Simulation summary

N_O defect in a-In-Ga-O (In/Ga = 1/2), mean over sites by HISS (remark: a learned potential made the glass; not checked against measurements, and a related check on crystals missed) => reaction energy of filling the O vacancy (negative if favourable) (from ½N2, charge 0 when empty and -1 when filled, Fermi level at the conduction band minimum) -0.79 eV, reaction energy of filling the O vacancy (negative if favourable) (from ½N2, charge +2 when empty and -1 when filled, Fermi level at the conduction band minimum) -1.85 eV
surface step CH$_3$CH* + O* → CH$_3$C* + OH* on the (111) face of molybdenum by harmonic transition-state theory on r²SCAN+rVV10//rev-vdW-DF2 (remark: the same calculation in rev-vdW-DF2 missed its lab check on barriers) => log10 of the forward rate constant in s⁻¹ (200 °C, per site at unit coverages) 5.6, log10 of the forward rate constant in s⁻¹ (300 °C, per site at unit coverages) 6.7, log10 of the forward rate constant in s⁻¹ (400 °C, per site at unit coverages) 7.6, log10 of the backward rate constant in s⁻¹ (300 °C, per site at unit coverages) 6.7
Ir(111), with a quarter layer of O in fcc hollows (2×2), Ge atom (in GeH2; bonded to 2 H, and to 2 Ir of the surface) of reacted GeH4 (split into GeH2 (on Ir) and 2 × H (on Ir)), coverage 0.98 per nm² by r²SCAN ΔSCF on r²SCAN+rVV10 geometries (remark: its lab check passed, but had no case like this; a 3p hole stands in for the 3d one; other products may be lower) => core-level Ge 3d5/2 binding energy (from the Fermi level, calibrated to one measured line) 29.01 eV
bare (110) face of tungsten, reaction [C6H4N3]H* + Hf(NMe2)4 → [C6H4N3]Hf(NMe2)3* + HNMe2 (Hf(NMe2)4 = tetrakis(dimethylamido)hafnium) at a full inhibitor layer of benzotriazole (bound by benzotriazole → C6H5N3*; 2.0 per nm²), 1.48 nm² cell, gas at 10 Pa by transition-state theory on optB88-vdW//r²SCAN+rVV10 (remark: not checked against measurements; with estimated vibrations) => log10 of the net rate per site in s⁻¹, ignoring competing reactions (150 °C) 4.0, log10 of the net rate per site in s⁻¹, ignoring competing reactions (250 °C) 2.3, log10 of the net rate per site in s⁻¹, ignoring competing reactions (350 °C) 0.9
SiI$_2$N(CH$_3$)$_2$ on Si-terminated tetragonal WSi$_2$(112) by rev-vdW-DF2 => longest Si-I bond length within the adsorbate 2.65 Å
e + GeH$_2$I$_2$ → I + GeH$_2$I+ + 2e (dissociative ionization, gas phase) by B2GP-PLYP-D3(BJ)//ωB97X-D3(BJ) (remark: not checked against measurements) => thermochemical threshold energy at 0 K 10.36 eV
gaseous SnI3, name: tin triiodide by ωB97M-V//ωB97X-D3(BJ) => I 5p share of the orbital emptied by vertical ionization 53 %, Sn 5p share of the orbital emptied by vertical ionization 25 %, Sn 5s share of the orbital emptied by vertical ionization 20 %, root-mean-square radius of the orbital emptied by vertical ionization 2.5 Å
hydroxylated bixbyite Y$_2$O$_3$(111) surface with 3.1 bridging OH groups per nm², Si atom (in C3H9Si; bonded to 3 C, and to O of the surface) of the adsorbed product of the step O-H* + SiMe3(NMe2) → O-SiMe3* + HNMe2, coverage 0.52 per nm² by r²SCAN ΔSCF on r²SCAN+rVV10 geometries (remark: not checked against measurements; the product may have lower forms) => core-level Si 2p3/2 binding-energy shift (relative to Si bonded to N and 3 C in gaseous SiMe3(NMe2)) -0.95 eV, initial-state part of the Si 2p3/2 shift (relative to Si bonded to N and 3 C in gaseous SiMe3(NMe2)) -0.09 eV, final-state (screening) part of the Si 2p3/2 shift (relative to Si bonded to N and 3 C in gaseous SiMe3(NMe2)) -0.86 eV
H-covered Si(001)-2×1, strained by −3.0% in its plane, reaction H(g) + H* → H2(g) (abstraction by a radical) at a surface Si atom, 2.22 nm² cell by r²SCAN+rVV10 (remark: not checked against measurements) => reaction energy (from the separated reactants to the separated products) -1.14 eV, reaction energy (from the separated reactants to the adsorbed products, before desorption) -1.18 eV, desorption energy of the gaseous product 0.03 eV
amorphous Al2O3 with 7.2 OH per nm², reaction O-H* + Hf(NMe2)4 → O-Hf(NMe2)3* + HNMe2 (Hf(NMe2)4 = tetrakis(dimethylamido)hafnium) at a full inhibitor layer of ethanol (bound by EtOH + OH* → C2H5O* + H2O; 5.4 per nm²), less one molecule per cell,, 1.11 nm² cell by ωB97M-V//r²SCAN+rVV10 (remark: not checked against measurements; one patch of a glass that a learned potential made; the slab has a lower form) => reaction energy (from the separated reactants to the adsorbed products) -0.52 eV, reaction energy (from the separated reactants to the separated products) 0.18 eV
Ba-doped anatase TiO$_2$ with 1 Ba substituting for Ti and 1 oxygen vacancy per 16 formula units, lowest arrangement found, stress-free, space group P1, the ideal anatase cell's axes a ≤ b by PBEsol (remark: not checked against measurements; the anatase cell is partly reconstructed; functionals disagree on whether it's polar; the cell is polar, so this may be a frozen ferroelectric's response; includes local shifts around the defects) => ionic polarization from formal charges 16.1 μC/cm²
reaction Cu(hfac)(vtms)* → Cu(vtms)* + hfac* on Al-terminated θ-CuAl2(001) precovered with 5.5 CH3 per nm², 1.83 nm² cell, hfac: hexafluoroacetylacetonate, vtms: vinyltrimethylsilane, SiC5H12 by optB88-vdW//rev-vdW-DF2 (remark: the same calculation in rev-vdW-DF2 missed its lab check on clean surfaces' barriers; the surface itself rearranges; the layer rearranges into a higher form than its reference, and a lower one may exist; it may split as it lands) => activation barrier from the adsorbed reactant 0.25 eV
bare (0001) face of ruthenium, reaction Ru(dmbd)(CO)3 → Ru(dmbd)(CO)2* + CO* (Ru(dmbd)(CO)3 = tricarbonyl(2,3-dimethylbutadiene)ruthenium) at a full inhibitor layer of pyridine (bound by pyridine → pyridine*; 2.5 per nm²), less one molecule per cell,, 1.57 nm² cell by r²SCAN+rVV10 (remark: not checked against measurements; an unconfirmed saddle) => transition-state energy (relative to the separated reactants) -3.79 eV, activation barrier (from the adsorbed state) 0.05 eV
amorphous InGaZnO$_4$ with a low mass density of 4.75 g cm⁻³, In atom (bonded to 6 O at 2.09 to 2.42 Å), defect-free, quenched sample 2 by r²SCAN with semicore states (remark: such values missed their lab check, which had only other elements; a learned potential made the glass) => quadrupole coupling C_Q of ¹¹⁵In -304 MHz
amorphous Ga-Zn mixed oxide with a molar Ga-to-Zn ratio of 5:1, O atom (bonded to 4 Ga; 3.70 Å from the defect) at interstitial H (charge -1; as H on metal; nearest metals Ga at 1.5 Å, Ga at 1.8 Å, Ga at 3.0 Å, Ga at 3.1 Å and Ga at 3.2 Å) by r2SCAN (remark: such values missed their lab check; a learned potential made the glass; usually not the lowest form at this charge) => quadrupole coupling C_Q of ¹⁷O 2.92 MHz, field-gradient asymmetry η 0.35
non-crystalline In–Ga–Zn oxide with [In]:[Ga]:[Zn] = 3:1:1, O atom (bonded to 3 In; 3.13 Å from the defect) at an O vacancy holding one H (charge +1; as H on metal; the missing O was bonded to 3 In and 1 Ga; nearest metals Ga at 1.7 Å, In at 2.3 Å, In at 2.6 Å, In at 2.7 Å and In at 3.3 Å) by r2SCAN (remark: such values missed their lab check; a learned potential made the glass) => quadrupole coupling C_Q of ¹⁷O 4.67 MHz, field-gradient asymmetry η 0.28
gaseous Si2H3⁻, singlet, anion of: disilenyl radical by ωB97X-D3(BJ) => zero-point energy 0.608 eV, lowest harmonic wavenumber 354 cm-1, highest harmonic wavenumber 2130 cm-1
SrAu5 in P6/mmm, r2SCAN structure by r²SCAN with spin–orbit coupling + Boltzmann transport with a constant mean free path (remark: the same calculation in r2SCAN missed its lab check) => ordinary weak-field Hall coefficient at 295 K (negative if electron-like) (field along a) -1.81 ×10⁻¹⁰ m³/C, ordinary weak-field Hall coefficient at 295 K (negative if electron-like) (field along c) -6.01 ×10⁻¹⁰ m³/C, ordinary weak-field Hall coefficient at 295 K (negative if electron-like) (averaged over directions) -3.21 ×10⁻¹⁰ m³/C
wurtzite Al0.75Sc0.25N with O on 6.25% of the anion sites and compensating vacancies on 2.08% of the cation sites, stress-free, one quasi-random Al35Sc12N45O3 cell, single domain by r²SCAN+rVV10 => clamped-ion piezoelectric constant e33 -0.48 C/m², internal-strain part of the piezoelectric constant e33 2.53 C/m², clamped-ion elastic constant C33 387 GPa
aqueous conversion of [MnCl3(H2O)3] (octahedral, quintet) to [MnCl3(H2O)2] (square pyramidal, quintet), balanced by liquid water by PBE0-D3(BJ)/SMD//B3LYP-D4 with no outer waters (remark: not checked against measurements) => standard Gibbs energy change at 25 °C 6.4 kJ/mol
TiBr$_2$(a) → TiBr(a) + Br(a) on the Al-terminated (110) face of Al$_3$Ti by RPBE//rev-vdW-DF2 (remark: the program warned about an electronic state) => activation barrier from the adsorbed reactant 0.55 eV
zinc-blende Si$_{0.5}$Ge$_{0.5}$, Zr interstitial, an ordered alloy, in the lowest form on its migration path by PBEsol (remark: not checked against measurements) => relaxation volume (charge 0) 14.8 Å³
interstitial H near the interface of SiO$_2$ on the polar faces of 4H-SiC, 1.5 Å into the amorphous SiO2 from interface 2, the C face, (000-1), of 4H-SiC against SiO2, bonded to 2 O at charge +1, bonded to 1 O at charge -1 by HISS (remark: one site in one model; a metastable level in HSE06; includes a wider rearrangement of the stack; the H stays a proton, with its electrons on the stack's own atoms; not converged with the cell's size; its depth differs with its charge; the same calculation in HSE06 missed its lab check) => transition level above valence band of 4H-SiC (0/-1) 1.85 eV
bare Pt(111), one impact of a neutral 14.3 eV Xe atom, incident at 45° from the normal, on a line that passes 1.61 Å from Pt at the top and 0.84 Å from Pt at the top, slab at 0 K, depths below the host's highest atom, negative above it by r²SCAN molecular dynamics (remark: one trajectory, not a mean) => depth of the projectile (at 1.3 fs) -4.33 Å, depth of the projectile (at 16.5 fs) -3.84 Å, depth of the projectile (at 30.6 fs) -3.37 Å, depth of the projectile (at 44.8 fs) -2.91 Å, depth of the projectile (at 59 fs) -2.46 Å, depth of the projectile (at 74 fs) -2.04 Å
elementary step HfBr$_3$* → HfBr$_2$* + Br* at the Hf/N-terminated (100) surface of HfN by harmonic transition-state theory on r²SCAN+rVV10//rev-vdW-DF2 (remark: the same calculation in rev-vdW-DF2 missed its lab check on barriers; the program warned about an electronic state) => log10 of the forward rate constant in s⁻¹ (200 °C) 8.7, log10 of the forward rate constant in s⁻¹ (300 °C) 9.4, log10 of the forward rate constant in s⁻¹ (400 °C) 9.8, log10 of the backward rate constant in s⁻¹ (300 °C, per site at unit coverages) 7.8
monoclinic HfO$_2$(001) after amination, with bridge-bonded NH$_2$ at 3.8 nm⁻² and bridge-bonded OH at 3.8 nm⁻², C atom (in C3H9Si; bonded to 3 H and Si; one of 3 alike) of the adsorbed product of the step N-H* + SiMe3(NMe2) → N-SiMe3* + HNMe2, coverage 0.95 per nm² by PBEsol ΔSCF on r²SCAN+rVV10 geometries (remark: its lab check passed, but had no case like this; the surface is metastable, as it has a lower form; the product may have lower forms) => core-level C 1s binding energy (from the vacuum level of the adsorbate-free surface, calibrated to one measured line) 288.50 eV
Ti(CH3CH(CH3)OH)(NH) adsorbed on N/Ti-terminated TiN(100) by rev-vdW-DF2 => C-O bond length within the adsorbate 1.47 Å, Ti-N bond length within the adsorbate 1.81 Å
C1 (CaF2-type) CoSi$_2$ with Sn substituted on Si sites at the Σ11 (113)[1$\bar{1}$0] symmetric tilt grain boundary, one solute atom per 0.94 nm² by r2SCAN (remark: not checked against measurements; the host has moments that may be an artifact; the fracture surfaces are metastable) => Rice-Wang change in the work of separation per solute atom (negative if embrittling) (solute at its most stable site on either fracture surface) -1.42 eV, change in the work of separation per area (solute at its most stable site on either fracture surface) -0.24 J/m², free-surface segregation energy from a substitutional site in bulk CoSi2 (negative if bound) (solute at its most stable site on either fracture surface) -2.37 eV
Hf$_{0.25}$Zr$_{0.75}$O$_2$, orthorhombic Pbca, antipolar, V_O site fraction 6.25%, uncompensated, stress-free, one quasi-random Zr24Hf8O60 cell by PBEsol (remark: not checked against measurements) => energy relative to the polar Pca21 phase -15.1 meV per formula unit
gaseous SiMe3(OMe), name: methoxytrimethylsilane by ωB97X-D3(BJ) => zero-point energy 4.189 eV
cleavage of the Si–O bond by aqueous OH⁻ in the Si(OH)$_3$-OSiH$_3$ cluster model of SiO$_2$, 4 further explicit waters, etchant at 1 mol/L, associative path by ωB97M-V/SMD//B3LYP-D4 (remark: this method missed its lab check) => Gibbs energy of the reactant complex relative to the separated reactants (25 °C) -22.0 kJ/mol, Gibbs energy of the first transition state relative to the separated reactants (Si-O forms and H transfer, 25 °C) 39.2 kJ/mol, Gibbs energy of the intermediate relative to the separated reactants (adduct, 25 °C) 2.4 kJ/mol, Gibbs energy of the second transition state relative to the separated reactants (Si-O breaks, 25 °C) 25.1 kJ/mol, Gibbs energy of the product complex relative to the separated reactants (25 °C) -16.5 kJ/mol
amorphous In-Ga-Zn oxide (In:Ga:Zn = 10:1:1), O atom (neighbours In at 2.06 Å (which has 4 O), In at 2.20 Å (6 O), In at 2.20 Å (6 O), In at 2.42 Å (5 O); 2.83 Å from the defect) at an O vacancy (charge 0; the missing O was bonded to 2 In and 1 Ga; nearest metals Ga at 1.8 Å, In at 2.1 Å, In at 2.6 Å, In at 3.1 Å and In at 3.2 Å) by LAK on r²SCAN geometries (remark: such values missed their lab check; a learned potential made the glass; it may ionize in a larger cell) => quadrupole coupling C_Q of ¹⁷O -2.42 MHz, field-gradient asymmetry η 0.28